At the HSE06 on r2SCAN geometries level, an O atom (bonded to 2 In and 1 Ga; 2.85 Å from the defect) at interstitial H (charge -1; as H on metal; nearest metals In at 1.8 Å, In at 2.0 Å, Ga at 2.4 Å, Ga at 3.3 Å and Ga at 3.6 Å) in In-Ga-O in the amorphous phase (In:Ga at. ratio 2:1) (remark: such values missed their lab check; a learned potential made the glass; usually not the lowest form at this charge) shows a C_Q (e²qQ/h) of ¹⁷O of 5.61 MHz.
At the LAK on r2SCAN geometries level, an O atom (of a hydroxyl; neighbours Zn at 1.99 Å (which has 4 O), Zn at 2.14 Å (5 O), In at 2.26 Å (5 O); H at 0.989 Å; 0.99 Å from the defect) at interstitial H (charge -1; as a hydroxyl; nearest metals Zn at 2.5 Å, Zn at 2.6 Å, Zn at 2.6 Å, Zn at 2.6 Å and In at 2.7 Å) in amorphous multicomponent oxide with In, Ga and Zn cations in a mole ratio of 1:1:2 (remark: such values missed their lab check; a learned potential made the glass; it may ionize in a larger cell; metals trap two of the electrons, and in HSE06 such forms are almost never as stable as charge +1; includes a lasting rearrangement of the glass) shows a C_Q (e²qQ/h) of ¹⁷O of -4.58 MHz and an electric field gradient asymmetry parameter of 0.58.
According to DFT-r2SCAN, an O atom (bonded to 2 In and 2 Ga; 2.78 Å from the defect) at an O vacancy (charge +2; the missing O was bonded to 2 Ga and 1 Zn; nearest metals Zn at 2.1 Å, Ga at 2.4 Å, Zn at 2.9 Å, Ga at 2.9 Å and In at 3.1 Å) in glassy InGaZnO4 (remark: such values missed their lab check; a learned potential made the glass; the sign means little, as η is near 1) has a C_Q (e²qQ/h) of ¹⁷O of -3.52 MHz and an electric field gradient asymmetry parameter of 0.91.
At the LAK on r2SCAN geometries level, an O atom (bonded to 1 In, 2 Ga and 1 Zn; 2.59 Å from the defect) at an O vacancy (charge 0; the missing O was bonded to 1 In, 2 Ga and 1 Zn; nearest metals Ga at 1.5 Å, Zn at 1.7 Å, Ga at 2.3 Å, In at 2.3 Å and Ga at 3.5 Å) in amorphous multicomponent oxide with In, Ga and Zn cations in a mole ratio of 1:4:1 (remark: such values missed their lab check; a learned potential made the glass) shows a C_Q (e²qQ/h) of ¹⁷O of 0.87 MHz.
According to r2SCAN with semicore states, an O atom (bonded to 3 In and 1 Ga at 1.88 to 2.57 Å) in amorphous multicomponent oxide with In, Ga and Zn cations in a mole ratio of 4:1:1 (undefected host, quenched structure no. 5) (remark: such values missed their lab check; a learned potential made the glass) has a C_Q (e²qQ/h) of ¹⁷O of -3.17 MHz.
At the HSE06 on r2SCAN geometries level, an O atom (bonded to 2 Ga; 3.56 Å from the defect) at an O vacancy (charge 0; the missing O was bonded to 2 In and 1 Ga; nearest metals Ga at 1.5 Å, In at 1.8 Å, In at 2.3 Å, Ga at 3.4 Å and Ga at 3.4 Å) in amorphous In-Ga oxide (In:Ga = 1:2) (remark: such values missed their lab check; a learned potential made the glass; the sign means little, as η is near 1) shows a C_Q (e²qQ/h) of ¹⁷O of -5.32 MHz.
At the DFT-r2SCAN level, an O atom (bonded to 3 Ga; 3.62 Å from the defect) at interstitial H (charge -1; as a hydroxyl; nearest metals Ga at 2.5 Å, Ga at 2.5 Å, Ga at 2.5 Å, Zn at 2.6 Å and Ga at 3.2 Å) in Ga-Zn-O in the amorphous phase (Ga:Zn at. ratio 5:1) (remark: such values missed their lab check; a learned potential made the glass; metals trap two of the electrons) shows a C_Q (e²qQ/h) of ¹⁷O of 6.18 MHz and an electric field gradient asymmetry parameter of 0.20.
According to HSE06 on r2SCAN geometries, an O atom (bonded to 2 In and 1 Ga; 3.64 Å from the defect) at an O vacancy holding two H (charge 0; as two H on metals; the missing O was bonded to 2 In and 2 Ga; nearest metals Ga at 1.8 Å, In at 2.3 Å, Ga at 2.5 Å, In at 2.6 Å and Ga at 3.5 Å) in In-Ga-O in the amorphous phase (In:Ga at. ratio 3:1) (remark: such values missed their lab check; a learned potential made the glass) has a C_Q (e²qQ/h) of ¹⁷O of 5.59 MHz.
At the HSE06 on r2SCAN geometries level, an O atom (bonded to 4 Zn; 2.79 Å from the defect) at interstitial H (charge -1; as H on metal; nearest metals Zn at 1.6 Å, Zn at 1.9 Å, Zn at 2.1 Å, Zn at 3.0 Å and Zn at 3.1 Å) in amorphous In-Zn oxide (In:Zn = 1:5) (remark: such values missed their lab check; a learned potential made the glass; usually not the lowest form at this charge; the sign means little, as η is near 1) shows a C_Q (e²qQ/h) of ¹⁷O of 1.77 MHz.
At the HSE06 on r2SCAN geometries level, an O atom (neighbours Ga at 1.81 Å (which has 3 O), Ga at 1.85 Å (4 O), Zn at 1.92 Å (3 O); 2.54 Å from the defect) at an O vacancy (charge 0; the missing O was bonded to 3 Ga and 1 Zn; nearest metals Ga at 1.6 Å, Ga at 1.7 Å, Ga at 2.1 Å, Zn at 2.4 Å and Ga at 3.1 Å) in Ga-Zn-O in the amorphous phase (Ga:Zn at. ratio 1:2) (remark: such values missed their lab check; a learned potential made the glass) shows a C_Q (e²qQ/h) of ¹⁷O of 6.13 MHz and an electric field gradient asymmetry parameter of 0.31.
At the LAK on r2SCAN geometries level, an O atom (bonded to 4 Zn; to 5 Zn without the defect; 3.28 Å from the defect) at interstitial H (charge -1; as a hydroxyl; nearest metals Zn at 2.4 Å, Zn at 2.5 Å, Zn at 2.6 Å, Zn at 2.6 Å and Zn at 2.8 Å) in amorphous Ga-Zn oxide (Ga:Zn = 1:5) (remark: such values missed their lab check; a learned potential made the glass; it may ionize in a larger cell; metals trap two of the electrons, and in HSE06 such forms are almost never as stable as charge +1; includes a lasting rearrangement of the glass) shows a C_Q (e²qQ/h) of ¹⁷O of -2.23 MHz.
According to LAK on r2SCAN geometries, an O atom (bonded to 2 Ga and 1 Zn; 3.18 Å from the defect) at interstitial H (charge -1; as H on metal; nearest metals Zn at 1.7 Å, Ga at 1.7 Å, Ga at 2.8 Å, Ga at 3.0 Å and Ga at 3.4 Å) in Ga-Zn-O in the amorphous phase (Ga:Zn at. ratio 2:1) (remark: such values missed their lab check; a learned potential made the glass; usually not the lowest form at this charge) has a C_Q (e²qQ/h) of ¹⁷O of 4.93 MHz.
According to DFT-r2SCAN, an O atom (bonded to 2 In and 2 Zn; 3.33 Å from the defect) at interstitial H (charge -1; as H on metal; nearest metals In at 1.9 Å, In at 2.0 Å, Zn at 2.5 Å, Zn at 2.8 Å and In at 3.0 Å) in amorphous In-Zn oxide (In:Zn = 2:1) (remark: such values missed their lab check; a learned potential made the glass; usually not the lowest form at this charge) has a C_Q (e²qQ/h) of ¹⁷O of 2.52 MHz and an electric field gradient asymmetry parameter of 0.70.
According to LAK on r2SCAN geometries, an O atom (bonded to 2 Ga and 1 Zn; 3.17 Å from the defect) at an O vacancy with one H 4.2 Å away (charge -1; as H on metal; the missing O was bonded to 2 In and 2 Ga; the metals nearest to the vacant site are In at 1.6 Å, Zn at 1.8 Å, Ga at 1.9 Å, Ga at 3.1 Å and Ga at 3.6 Å) in amorphous multicomponent oxide with In, Ga and Zn cations in a mole ratio of 2:3:1 (remark: such values missed their lab check; a learned potential made the glass; it may ionize in a larger cell; metals trap two of the electrons, and in HSE06 such forms are almost never as stable as charge +1) has a C_Q (e²qQ/h) of ¹⁷O of 5.28 MHz.
According to LAK on r2SCAN geometries, an O atom (bonded to 3 In; 3.30 Å from the defect) at an O vacancy with one H 3.3 Å away (charge -1; as H on metal; the missing O was bonded to 3 In; the metals nearest to the vacant site are In at 1.4 Å, In at 1.9 Å, In at 2.3 Å, In at 3.1 Å and In at 3.8 Å) in glassy In2O3 (remark: such values missed their lab check; a learned potential made the glass; metals trap two of the electrons, and in HSE06 such forms are almost never as stable as charge +1) has a C_Q (e²qQ/h) of ¹⁷O of 4.49 MHz.
At the LAK on r2SCAN geometries level, an O atom (bonded to 1 In and 2 Ga; 2.99 Å from the defect) at an O vacancy holding one H (charge -1; as H on metal; the missing O was bonded to 1 In and 2 Ga; nearest metals Ga at 1.8 Å, In at 2.4 Å, Ga at 2.8 Å, In at 3.4 Å and Ga at 3.5 Å) in amorphous multicomponent oxide with In, Ga and Zn cations in a mole ratio of 3:2:1 (remark: such values missed their lab check; a learned potential made the glass; it may ionize in a larger cell; metals trap two of the electrons, and in HSE06 such forms are almost never as stable as charge +1) shows a C_Q (e²qQ/h) of ¹⁷O of -4.36 MHz.